First-principles data

Calculations on C11H17NO3 (No. 1) ([001] axis strained by +1.5%, remaining dimensions unchanged) with rVV10 (remark: doubtful) yield a mh* (harmonic average over directions) of 4.620 mₑ.
Calculations on Ti6GaN (R-3) with r2SCAN meta-GGA yield a mean density of states in a window of roughly ±0.2 eV centred on EF of 0.832 states/eV per atom.
Calculations on SiCl2F3I (No. 64) with DFT-LDA yield a calculated minimum vertical band gap of 2.379 eV.
With N12, we obtain for Li2TeCl6 (No. 162) a calculated minimum vertical band gap of 2.918 eV.
With rev-vdW-DF2, we obtain for Os4O5 (Cmcm) a calculated band gap of 0.0 eV.
Calculations on kyanite (Al2SiO5) (P-1) with mBJ yield a calculated band gap of 7.6 eV. When it is measured, the band gap is 9.4 eV (kyanite, 300 K, normal-incidence specular reflectance).
Calculations on GeTeF6 (No. 148) (at 10 GPa) with r2SCAN meta-GGA yield a mh* (harmonic average over directions) of 0.512 mₑ.
With optB88-vdW, we obtain for Rb2MgPo2 (No. 72) a volume per atom of 43 A^3/atom.